Calculated properties

DD-r2SCANH with spin-orbit coupling predicts that strontium metaborate in #60 has a lowest direct band-to-band transition energy minus band gap in DD-r2SCANH of 0.10 eV. r²SCAN predicts that interstitial H in Ca3Pt in Pnma has a H–host binding energy for a single guest atom of 0.87 eV, a ΔV on adding one H atom of -7.8 Å^3 and a net spin moment change of the simulation cell after inserting one hydrogen atom of 0.00 μ_B. r²SCAN gives PaSi in #63 a magnetic moment per atom of 0.00 Bohr magnetons per atom. r2SCAN+U, at the excited state's structure predicts that strontium thioaluminate in #66 has a depth of the Eu²⁺ 5d level below the conduction band minimum of 0.97 eV. HSE06 predicts that Ca2BiI in P63/mmc has a calculated energy band gap of 1.63 eV. VASP (PBEsol) predicts that 4H-SiC, doped with 10^20.2 cm⁻³ Al, grown at 2100 °C with anion share 0.8 has a common logarithm of the number of holes per cubic centimeter of 19.77 and a dopant chemical potential relative to saturation of -0.397 eV. r2SCAN+rVV10 gives NbAsS2 in #166 a calculated energy band gap of 0.00 eV. GGA-PBEsol predicts that B2 LiMg has a magnetic moment per atom of 0.00 Bohr magnetons per atom. r2SCAN+U gives copper metavanadate in #2 a volume of 12.3 Å³/atom. VASP (PBEsol, Makov-Payne) gives four-coordinate vacancy next to Si in Y2O3 (Δμ(O) = −2 eV) a thermal ionisation energy of the first trapped electron of 1.65 eV, an ionic relaxation energy for the first excess electron of 0.774 eV, an E_opt of the first trapped electron of 2.42 eV, a defect correlation energy U of 0.566 eV and an E_bind of 0.632 eV. r2SCAN+rVV10 predicts that CsCuSnBr6 in #1 has a calculated minimum direct band gap of 0.87 eV. G0W0@r2SCAN predicts that RbY(SO4)2 in #164 has a smallest direct quasiparticle gap from G0W0 on top of r2SCAN of 9.06 eV and a lowest direct bandgap relative to the fundamental bandgap (one-shot GW from r2SCAN) of 0.02 eV.